Computed values

amorphous InGaZnO_x (In/Ga/Zn molar ratio 4/1/1), 12 Zn atoms, defect-free, quenched sample 4 by r2SCAN with semicore states (remark: such values missed their lab check; a learned potential made the glass) => average magnitude of the ⁶⁷Zn quadrupole coupling constant C_Q over all Zn atoms 22.7 MHz, mean zinc-67 quadrupolar coupling magnitude C_Q for the 6 atoms with 4 oxygen nearest neighbours 24.8 MHz, mean zinc-67 quadrupolar coupling magnitude C_Q for the 6 atoms with 5 oxygen nearest neighbours 20.6 MHz
formation of Mo(NH2)(PF3)* and H* from Mo(NH3)(PF3)* on the Mo/N-terminated β-Mo2N(001) slab by rev-vdW-DF2 (remark: this method missed its lab check) => activation energy from the adsorbed reactant 0.71 eV
the reaction N(CH3)2* + N2H4* → HN(CH3)2* + NH2NH* on W(110) by optB88-vdW//rev-vdW-DF2 (remark: not checked against measurements) => reaction energy at infinite separation of the adsorbed species -0.62 eV
the gas-phase dissociation RhCl2Br → RhClBr + Cl by PBE0-D3(BJ)//ωB97X-D3(BJ) (remark: not checked against measurements; a ground state's spin is unsure) => dissociation energy at 0 K 2.08 eV
gas-phase dissociative ionization e⁻ + InMe(SH) → In(SH) + CH3⁺ + 2 e⁻ by B2GP-PLYP-D3(BJ)//ωB97X-D3(BJ) (remark: not checked against measurements) => Eth (thermochemical, 0 K) 10.50 eV
bimolecular surface reaction of RuCl4 and AlH3 adsorbates to AlH3Cl and RuCl3 adsorbates on the (0001) face of ruthenium by harmonic transition-state theory on rev-vdW-DF2 (remark: this method missed its lab check on barriers; the saddle is only one stage's, and another may be higher; DFT didn't follow the whole path) => log10 of the forward reaction rate per site in s⁻¹ at unit coverages and 200 °C 8.3, log10 of the forward reaction rate per site in s⁻¹ at unit coverages and 300 °C 9.1, log10 of the forward reaction rate per site in s⁻¹ at unit coverages and 400 °C 9.6, common logarithm of the rate constant of the back reaction in s⁻¹ per site, at 300 °C and unit coverages 4.2
the reaction CCHCHCCHCO* → CHCCHCHC* + CO* on Rh(211) by r2SCAN+rVV10//rev-vdW-DF2 (remark: the same calculation in rev-vdW-DF2 missed its lab check; the slab's lower magnetic state isn't used) => activation energy from the adsorbed reactant 0.63 eV
baddeleyite (zirconia), Te substitutional on O, on the O site with 4 Zr neighbours at a mean 2.21 Å, net spin 1 μB at charge +5 and 0 μB at charge +4, in a metastable form at charge +5 by DD-r2SCAN (remark: it has rearranged away from the named sites; one charge is never the lowest (negative U); an unsure charge correction; such values missed their lab check) => Franck–Condon relaxation energy in charge state +5 after a vertical transition from charge state +4 0.92 eV, Huang–Rhys factor S for relaxation in charge state +5 from the geometry of charge state +4 29, effective phonon energy ħΩ in charge state +5, along the +5/+4 configuration coordinate 25 meV, Franck–Condon relaxation energy in charge state +4 after a vertical transition from charge state +5 1.14 eV, Huang–Rhys factor S for relaxation in charge state +4 from the geometry of charge state +5 36, effective phonon energy ħΩ in charge state +4, along the +5/+4 configuration coordinate 26 meV
gallium nitride, complex of a F substitutional on N and a Sn substitutional on Ga, charge +1 by DFT (r2SCAN) => Bader partial charge q on one gallium atom lying 2.2 Å from the defect center 1.59 e, mean Bader charge per atom for 2 Ga atoms lying 2.3 Å from the defect center 1.62 e, mean Bader charge per atom for 4 N atoms lying 3.1 Å from the defect center -1.60 e, mean Bader charge per atom for 4 N atoms lying 3.2 Å from the defect center -1.60 e, Bader partial charge q on one gallium atom lying 3.2 Å from the defect center 1.62 e, mean Bader charge per atom for 2 N atoms lying 3.4 Å from the defect center -1.61 e
amorphous HfO2 with a surface OH density of 6.7 nm⁻², Mo atom (bonded to 6 F, and to O of the surface) of intact adsorbed MoF6, coverage 0.84 per nm² by r2SCAN ΔSCF on r2SCAN+rVV10 geometries (remark: its lab check passed, but had no case like this; one small patch, and a learned potential made the glass; partly dissociated, with a bond stretched by over 18%; its calibration, in a metal, may not carry over; a bond of the surface opens; less sure, as electrons probably drifted into a level that the hole pulls down; functionals disagree widely; less sure for a transition metal in a compound) => Mo 3d5/2 BE (vs. E_vac of the adsorbate-free surface, one-point calibration to experiment) 238.97 eV
amorphous InGaZnO4 generated with a cooling rate of 270 K/ps, Ga atom (bonded to 4 O; to 5 O without the defect; 3.19 Å from the defect) at interstitial H (charge -1; as H on metal; nearest metals Zn at 1.7 Å, In at 1.8 Å, Zn at 2.9 Å, Ga at 3.2 Å and In at 3.4 Å) by HSE06 on r2SCAN geometries (remark: such values missed their lab check; a learned potential made the glass; usually not the lowest form at this charge; includes a lasting rearrangement of the glass) => ⁷¹Ga NMR quadrupolar coupling parameter C_Q -18.0 MHz
As dangling bond with mixed Al/Ga/In back bonds (one of each) near the As-terminated In0.5Ga0.5As(001)/Al2O3 interface, 1.1 Å into the In0.5Ga0.5As from interface 1, the upper As-terminated (001) face of In0.5Ga0.5As against Al2O3, total charge +1, reaction: As-H + H in a bond of the channel → bare As + H2 by HISS (remark: one path at one site in one model; the bonds that change differ from those named; not checked against measurements) => E(initial) − E(neutral DB) − E(H2, gas) − E(hole at In0.5Ga0.5As VBM) -0.78 eV, E(TS) − E(neutral DB) − E(H2, gas) − E(hole at In0.5Ga0.5As VBM) 0.84 eV, energy of the final state with respect to the bare neutral dangling bond, a free H2 molecule and a hole at the In0.5Ga0.5As valence band maximum -0.44 eV